Simulation summary

With r²SCANh, we obtain for ZrSb$_{12}$O$_{20}$ (I23) an ε$_∞$ of 5.47, a frequency of the lowest Γ-point optical mode of -83 cm-1 and a highest phonon frequency at Γ with the non-analytical term correction of 697 cm-1.

Calculations on CdAl4O7 (C2/c) with r²SCAN0 yield an ε$_∞$ of 2.68, a frequency of the lowest Γ-point optical mode of 96 cm-1 and a highest phonon frequency at Γ with the non-analytical term correction of 1017 cm-1.